Computed values

Compound, Symmetry, Theory, Result
ordered Hg0.5Cd0.5Te, P-4m2, r2SCAN+rVV10 shifted to the HSE06 gap, long-wavelength refractive index 3.10; high-frequency dielectric constant ε_∞ 9.58; 589 nm refractive index 3.43; Δn(λ → ∞) 0.015; refractive-index anisotropy at 589 nm 0.024; direct optical absorption onset E_onset at 1 μm⁻¹ 0.76 eV
Ba3GdScS6, R-3c, r2SCAN+rVV10 shifted to the HSE06 gap, long-wavelength refractive index 2.33; high-frequency dielectric constant ε_∞ 5.43; 589 nm refractive index 2.47; Δn(λ → ∞) 0.115; refractive-index anisotropy at 589 nm 0.176; Abbe value 11
NiGeIrO6, P-31c, r2SCAN+U shifted to the HSE06 gap, long-wavelength refractive index 3.02; high-frequency dielectric constant ε_∞ 9.12; 589 nm refractive index 3.75; Δn(λ → ∞) 0.412; refractive-index anisotropy at 589 nm 0.771; direct optical absorption onset E_onset at 1 μm⁻¹ 1.48 eV
SrLaFeVO6, P1, r2SCAN+U shifted to the HSE06 gap, long-wavelength refractive index 2.25; high-frequency dielectric constant ε_∞ 5.07; 589 nm refractive index 2.35; Δn(λ → ∞) 0.070; refractive-index anisotropy at 589 nm 0.071; direct optical absorption onset E_onset at 1 μm⁻¹ 2.84 eV
Cs2PtCl4, P4/mmm, r2SCAN+rVV10 shifted to the HSE06 gap, long-wavelength refractive index 1.70; high-frequency dielectric constant ε_∞ 2.89; 589 nm refractive index 1.73; Δn(λ → ∞) 0.120; refractive-index anisotropy at 589 nm 0.131; Abbe value 36
Na3Tl(TeO3)2, P-3, r2SCAN shifted to the HSE06 gap, long-wavelength refractive index 1.92; high-frequency dielectric constant ε_∞ 3.67; 589 nm refractive index 1.98; Δn(λ → ∞) 0.117; refractive-index anisotropy at 589 nm 0.138; Abbe value 18
LaGdS3, Pnma, r2SCAN shifted to the HSE06 gap, long-wavelength refractive index 2.62; high-frequency dielectric constant ε_∞ 6.87; 589 nm refractive index 2.85; Δn(λ → ∞) 0.039; refractive-index anisotropy at 589 nm 0.049; direct optical absorption onset E_onset at 1 μm⁻¹ 2.42 eV
Na3Cr3TiSe8, R-3m, r2SCAN shifted to the HSE06 gap, long-wavelength refractive index 3.03; high-frequency dielectric constant ε_∞ 9.20; 589 nm refractive index 3.19; Δn(λ → ∞) 0.660; refractive-index anisotropy at 589 nm 0.264; direct optical absorption onset E_onset at 1 μm⁻¹ 1.20 eV
Fr2FeSe2, Ibam, r2SCAN+rVV10 shifted to the HSE06 gap, long-wavelength refractive index 2.16; high-frequency dielectric constant ε_∞ 4.65; 589 nm refractive index 2.38; Δn(λ → ∞) 0.348; refractive-index anisotropy at 589 nm 0.723; direct optical absorption onset E_onset at 1 μm⁻¹ 2.60 eV
YMgB5O10, P2_1/c, r2SCAN shifted to the HSE06 gap, long-wavelength refractive index 1.70; high-frequency dielectric constant ε_∞ 2.89; 589 nm refractive index 1.71; Δn(λ → ∞) 0.025; refractive-index anisotropy at 589 nm 0.026; Abbe value 82
Li3Y3HfS8, R-3m, r2SCAN shifted to the HSE06 gap, long-wavelength refractive index 2.36; high-frequency dielectric constant ε_∞ 5.57; 589 nm refractive index 2.50; Δn(λ → ∞) 0.135; refractive-index anisotropy at 589 nm 0.170; direct optical absorption onset E_onset at 1 μm⁻¹ 3.21 eV
Cs2SnTe4, Pnma, r2SCAN+rVV10 shifted to the HSE06 gap, long-wavelength refractive index 2.98; high-frequency dielectric constant ε_∞ 8.87; 589 nm refractive index 3.77; Δn(λ → ∞) 0.389; refractive-index anisotropy at 589 nm 1.102; direct optical absorption onset E_onset at 1 μm⁻¹ 1.26 eV